Computed values

According to a dielectric-dependent hybrid+SOC, BiScO3/BiYO3 on LaInO3(001) has a valence band offset ΔEv (positive if lower in BiYO3) of -0.343 eV, a calculated band gap Eg of BiScO3 of 3.42 eV and a calculated band gap Eg of BiYO3 of 3.60 eV.